Calculations on cubic perovskite CsCdF3 (space group Pm-3m) with PBE+D3 (remark: doubtful) yield a directionally averaged hole effective mass (harmonic mean) of 1.010 m_0.

Experiment gives unstrained C (diamond, Fd-3m) a hole mass of 0.75 m_e (300 K, density-of-states). Calculations on C (space group Fd-3m, #227) (+0.8% axial strain in the [001] direction) with DFT (PBEsol) yield a directionally averaged hole effective mass (harmonic mean) of 0.339 m_0, a strain energy of 1.113 meV atom⁻¹ and an axial stress under uniaxial loading (tensile positive) of 8.245 GPa.

With GFN1-xTB (tight binding), we obtain for B2NP (space group P-4m2, #115) a directionally averaged hole effective mass (harmonic mean) of 0.401 m_0, a Hill shear modulus of 190.8 GPa, an aggregate Young's modulus Y (VRH) of 450.6 GPa, a single-crystal elastic constant C11 of 512.4 GPa and a single-crystal elastic constant C12 of 48.35 GPa.

Calculations on ScYGaN3 (space group P3m1, #156) (keeping the ScInGaN3 lattice) with SCAN yield a directionally averaged hole effective mass (harmonic mean) of 0.642 m_0.